{"formula": "hexagonal Sr7H12Cl2", "sg": "P-6", "case": "electrons as charge carriers", "xc": "HSE06 with spin–orbit coupling", "Seebeck coefficient at 300 K and a carrier concentration of 1e+18 cm⁻³ [μV/K]": -685, "Seebeck coefficient at 300 K and a carrier concentration of 1e+19 cm⁻³ [μV/K]": -487, "Seebeck coefficient at 300 K and a carrier concentration of 1e+20 cm⁻³ [μV/K]": -291, "Seebeck coefficient at 300 K and a carrier concentration of 1e+21 cm⁻³ [μV/K]": -117}
{"formula": "Ba2TiSnO6", "sg": "Fm-3m", "case": "electrons", "xc": "r²SCAN with spin–orbit coupling", "Seebeck coefficient at 300 K and a carrier concentration of 1e+18 cm⁻³ [μV/K]": -788, "Seebeck coefficient at 300 K and a carrier concentration of 1e+19 cm⁻³ [μV/K]": -589, "Seebeck coefficient at 300 K and a carrier concentration of 1e+20 cm⁻³ [μV/K]": -392, "Seebeck coefficient at 300 K and a carrier concentration of 1e+21 cm⁻³ [μV/K]": -201}
{"formula": "rhombohedral indium trifluoride", "sg": "R-3c", "case": "mobile holes (h⁺)", "xc": "r²SCAN with spin–orbit coupling", "remark": "The holes are so heavy that they may hop rather than move in bands, which the calculation assumes", "Seebeck coefficient at 300 K and a carrier concentration of 1e+18 cm⁻³ [μV/K]": 797, "Seebeck coefficient at 300 K and a carrier concentration of 1e+19 cm⁻³ [μV/K]": 599, "Seebeck coefficient at 300 K and a carrier concentration of 1e+20 cm⁻³ [μV/K]": 403, "Seebeck coefficient at 300 K and a carrier concentration of 1e+21 cm⁻³ [μV/K]": 220}
{"formula": "rhombohedral magnesium monosulfide", "sg": "R3m", "case": "mobile holes (h⁺)", "xc": "HSE06 with spin–orbit coupling", "Seebeck coefficient at 300 K and a carrier concentration of 1e+18 cm⁻³ [μV/K]": 552, "Seebeck coefficient at 300 K and a carrier concentration of 1e+19 cm⁻³ [μV/K]": 356, "Seebeck coefficient at 300 K and a carrier concentration of 1e+20 cm⁻³ [μV/K]": 176, "Seebeck coefficient at 300 K and a carrier concentration of 1e+21 cm⁻³ [μV/K]": 100}
{"formula": "monoclinic AgHgSbSe2", "sg": "P21/m", "case": "electrons as charge carriers", "xc": "r²SCAN with spin–orbit coupling", "remark": "The undoped crystal's own electrons and holes change the coefficient by 10 μV/K or more up to 10¹⁸ per cm³ at 300 K, up to 10¹⁹ at 600 K and up to 10²⁰ at 900 K, and the second set's often at heavier doping and lower temperature too. Those values hang on the gap, and on giving electrons and holes the same relaxation time. r2SCAN usually makes a gap too narrow. HSE06 gives these bands a gap of 0.33 eV", "Seebeck coefficient at 300 K and a carrier concentration of 1e+18 cm⁻³ [μV/K]": -554, "Seebeck coefficient at 300 K and a carrier concentration of 1e+19 cm⁻³ [μV/K]": -417, "Seebeck coefficient at 300 K and a carrier concentration of 1e+20 cm⁻³ [μV/K]": -233, "Seebeck coefficient at 300 K and a carrier concentration of 1e+21 cm⁻³ [μV/K]": -60}
{"formula": "monoclinic Ba3Ta2S8", "sg": "P2/m", "case": "electrons as charge carriers", "xc": "HSE06 with spin–orbit coupling", "Seebeck coefficient at 300 K and a carrier concentration of 1e+18 cm⁻³ [μV/K]": -404, "Seebeck coefficient at 300 K and a carrier concentration of 1e+19 cm⁻³ [μV/K]": -214, "Seebeck coefficient at 300 K and a carrier concentration of 1e+20 cm⁻³ [μV/K]": -74, "Seebeck coefficient at 300 K and a carrier concentration of 1e+21 cm⁻³ [μV/K]": -11}
{"formula": "trigonal BaAg2MgV2O8", "sg": "P-3", "case": "electrons as charge carriers", "xc": "r²SCAN with spin–orbit coupling", "remark": "The electrons are so heavy that they may hop rather than move in bands, which the calculation assumes", "Seebeck coefficient at 300 K and a carrier concentration of 1e+18 cm⁻³ [μV/K]": -786, "Seebeck coefficient at 300 K and a carrier concentration of 1e+19 cm⁻³ [μV/K]": -588, "Seebeck coefficient at 300 K and a carrier concentration of 1e+20 cm⁻³ [μV/K]": -390, "Seebeck coefficient at 300 K and a carrier concentration of 1e+21 cm⁻³ [μV/K]": -199}
{"formula": "Ba2ZnWO6", "sg": "Fm-3m", "case": "holes", "xc": "r²SCAN with spin–orbit coupling", "Seebeck coefficient at 300 K and a carrier concentration of 1e+18 cm⁻³ [μV/K]": 723, "Seebeck coefficient at 300 K and a carrier concentration of 1e+19 cm⁻³ [μV/K]": 525, "Seebeck coefficient at 300 K and a carrier concentration of 1e+20 cm⁻³ [μV/K]": 331, "Seebeck coefficient at 300 K and a carrier concentration of 1e+21 cm⁻³ [μV/K]": 150}
{"formula": "tetragonal Sr3Zr2O7", "sg": "I4/mmm", "case": "mobile holes (h⁺)", "xc": "HSE06 with spin–orbit coupling", "Seebeck coefficient at 300 K and a carrier concentration of 1e+18 cm⁻³ [μV/K]": 613, "Seebeck coefficient at 300 K and a carrier concentration of 1e+19 cm⁻³ [μV/K]": 415, "Seebeck coefficient at 300 K and a carrier concentration of 1e+20 cm⁻³ [μV/K]": 223, "Seebeck coefficient at 300 K and a carrier concentration of 1e+21 cm⁻³ [μV/K]": 92}
{"formula": "rhombohedral perovskite cesium tribromogermanate", "case": "electrons as charge carriers", "xc": "HSE06 with spin–orbit coupling", "Seebeck coefficient at 300 K and a carrier concentration of 1e+18 cm⁻³ [μV/K]": -331, "Seebeck coefficient at 300 K and a carrier concentration of 1e+19 cm⁻³ [μV/K]": -166, "Seebeck coefficient at 300 K and a carrier concentration of 1e+20 cm⁻³ [μV/K]": -88, "Seebeck coefficient at 300 K and a carrier concentration of 1e+21 cm⁻³ [μV/K]": -38}
{"formula": "Sr2TeS", "sg": "R-3m", "case": "electrons", "xc": "r²SCAN with spin–orbit coupling", "Seebeck coefficient at 300 K and a carrier concentration of 1e+18 cm⁻³ [μV/K]": -491, "Seebeck coefficient at 300 K and a carrier concentration of 1e+19 cm⁻³ [μV/K]": -296, "Seebeck coefficient at 300 K and a carrier concentration of 1e+20 cm⁻³ [μV/K]": -122, "Seebeck coefficient at 300 K and a carrier concentration of 1e+21 cm⁻³ [μV/K]": -31}
{"formula": "orthorhombic ordered Hg0.5Zn0.5Se", "sg": "Pmn21", "case": "electrons as charge carriers", "xc": "HSE06 with spin–orbit coupling", "Seebeck coefficient at 300 K and a carrier concentration of 1e+18 cm⁻³ [μV/K]": -185, "Seebeck coefficient at 300 K and a carrier concentration of 1e+19 cm⁻³ [μV/K]": -59}
{"formula": "orthorhombic strontium niobium oxynitride", "sg": "Ima2", "case": "electrons as charge carriers", "xc": "HSE06 with spin–orbit coupling", "Seebeck coefficient at 300 K and a carrier concentration of 1e+18 cm⁻³ [μV/K]": -461, "Seebeck coefficient at 300 K and a carrier concentration of 1e+19 cm⁻³ [μV/K]": -268, "Seebeck coefficient at 300 K and a carrier concentration of 1e+20 cm⁻³ [μV/K]": -108, "Seebeck coefficient at 300 K and a carrier concentration of 1e+21 cm⁻³ [μV/K]": -23}
{"formula": "orthorhombic InAlSeS2", "sg": "Cmc21", "case": "electrons as charge carriers", "xc": "HSE06 with spin–orbit coupling", "Seebeck coefficient at 300 K and a carrier concentration of 1e+18 cm⁻³ [μV/K]": -330, "Seebeck coefficient at 300 K and a carrier concentration of 1e+19 cm⁻³ [μV/K]": -150, "Seebeck coefficient at 300 K and a carrier concentration of 1e+20 cm⁻³ [μV/K]": -45, "Seebeck coefficient at 300 K and a carrier concentration of 1e+21 cm⁻³ [μV/K]": -41}
{"formula": "monoclinic Ba2Cu2ZrS5", "sg": "C2/m", "case": "mobile holes (h⁺)", "xc": "HSE06 with spin–orbit coupling", "Seebeck coefficient at 300 K and a carrier concentration of 1e+18 cm⁻³ [μV/K]": 470, "Seebeck coefficient at 300 K and a carrier concentration of 1e+19 cm⁻³ [μV/K]": 280, "Seebeck coefficient at 300 K and a carrier concentration of 1e+20 cm⁻³ [μV/K]": 141, "Seebeck coefficient at 300 K and a carrier concentration of 1e+21 cm⁻³ [μV/K]": 58}
{"formula": "orthorhombic La3AlS6", "sg": "Cmc21", "case": "electrons as charge carriers", "xc": "r²SCAN with spin–orbit coupling", "Seebeck coefficient at 300 K and a carrier concentration of 1e+18 cm⁻³ [μV/K]": -552, "Seebeck coefficient at 300 K and a carrier concentration of 1e+19 cm⁻³ [μV/K]": -355, "Seebeck coefficient at 300 K and a carrier concentration of 1e+20 cm⁻³ [μV/K]": -167, "Seebeck coefficient at 300 K and a carrier concentration of 1e+21 cm⁻³ [μV/K]": -43}
{"formula": "monoclinic Ba2SrCa3Te6", "sg": "C2/m", "case": "electrons as charge carriers", "xc": "r²SCAN with spin–orbit coupling", "Seebeck coefficient at 300 K and a carrier concentration of 1e+18 cm⁻³ [μV/K]": -486, "Seebeck coefficient at 300 K and a carrier concentration of 1e+19 cm⁻³ [μV/K]": -291, "Seebeck coefficient at 300 K and a carrier concentration of 1e+20 cm⁻³ [μV/K]": -120, "Seebeck coefficient at 300 K and a carrier concentration of 1e+21 cm⁻³ [μV/K]": -26}
{"formula": "orthorhombic In4S3", "sg": "Pnnm", "case": "electrons as charge carriers", "xc": "r²SCAN with spin–orbit coupling", "remark": "The undoped crystal's own electrons and holes change the coefficient by 10 μV/K or more up to 10¹⁸ per cm³ at 900 K, and the second set's often at heavier doping and lower temperature too. Those values hang on the gap, and on giving electrons and holes the same relaxation time. r2SCAN usually makes a gap too narrow. HSE06 gives these bands a gap of 1.03 eV", "Seebeck coefficient at 300 K and a carrier concentration of 1e+18 cm⁻³ [μV/K]": -329, "Seebeck coefficient at 300 K and a carrier concentration of 1e+19 cm⁻³ [μV/K]": -145, "Seebeck coefficient at 300 K and a carrier concentration of 1e+20 cm⁻³ [μV/K]": -60}
{"formula": "monoclinic PdGeO4", "sg": "C2/m", "case": "electrons as charge carriers", "xc": "HSE06 with spin–orbit coupling", "Seebeck coefficient at 300 K and a carrier concentration of 1e+18 cm⁻³ [μV/K]": -604, "Seebeck coefficient at 300 K and a carrier concentration of 1e+19 cm⁻³ [μV/K]": -406, "Seebeck coefficient at 300 K and a carrier concentration of 1e+20 cm⁻³ [μV/K]": -211, "Seebeck coefficient at 300 K and a carrier concentration of 1e+21 cm⁻³ [μV/K]": -48}
{"formula": "ZnGaPS", "sg": "R3m", "case": "electrons", "xc": "r²SCAN with spin–orbit coupling", "Seebeck coefficient at 300 K and a carrier concentration of 1e+18 cm⁻³ [μV/K]": -462, "Seebeck coefficient at 300 K and a carrier concentration of 1e+19 cm⁻³ [μV/K]": -268, "Seebeck coefficient at 300 K and a carrier concentration of 1e+20 cm⁻³ [μV/K]": -110, "Seebeck coefficient at 300 K and a carrier concentration of 1e+21 cm⁻³ [μV/K]": -42}
{"formula": "Na2CrO4", "sg": "Cmcm", "case": "holes", "xc": "HSE06 with spin–orbit coupling", "Seebeck coefficient at 300 K and a carrier concentration of 1e+18 cm⁻³ [μV/K]": 664, "Seebeck coefficient at 300 K and a carrier concentration of 1e+19 cm⁻³ [μV/K]": 466, "Seebeck coefficient at 300 K and a carrier concentration of 1e+20 cm⁻³ [μV/K]": 274, "Seebeck coefficient at 300 K and a carrier concentration of 1e+21 cm⁻³ [μV/K]": 127}
{"formula": "SrGa2Se2S2", "sg": "Cccm", "case": "holes", "xc": "HSE06 with spin–orbit coupling", "Seebeck coefficient at 300 K and a carrier concentration of 1e+18 cm⁻³ [μV/K]": 561, "Seebeck coefficient at 300 K and a carrier concentration of 1e+19 cm⁻³ [μV/K]": 363, "Seebeck coefficient at 300 K and a carrier concentration of 1e+20 cm⁻³ [μV/K]": 175, "Seebeck coefficient at 300 K and a carrier concentration of 1e+21 cm⁻³ [μV/K]": 46}
{"formula": "tetragonal MgInGaSe4", "sg": "I-4", "case": "mobile holes (h⁺)", "xc": "HSE06 with spin–orbit coupling", "Seebeck coefficient at 300 K and a carrier concentration of 1e+18 cm⁻³ [μV/K]": 590, "Seebeck coefficient at 300 K and a carrier concentration of 1e+19 cm⁻³ [μV/K]": 393, "Seebeck coefficient at 300 K and a carrier concentration of 1e+20 cm⁻³ [μV/K]": 206, "Seebeck coefficient at 300 K and a carrier concentration of 1e+21 cm⁻³ [μV/K]": 72}
{"formula": "rhombohedral ZnTi(SO4)3", "sg": "R3c", "case": "mobile holes (h⁺)", "xc": "r²SCAN with spin–orbit coupling", "remark": "The holes are so heavy that they may hop rather than move in bands, which the calculation assumes", "Seebeck coefficient at 300 K and a carrier concentration of 1e+18 cm⁻³ [μV/K]": 817, "Seebeck coefficient at 300 K and a carrier concentration of 1e+19 cm⁻³ [μV/K]": 619, "Seebeck coefficient at 300 K and a carrier concentration of 1e+20 cm⁻³ [μV/K]": 420, "Seebeck coefficient at 300 K and a carrier concentration of 1e+21 cm⁻³ [μV/K]": 219}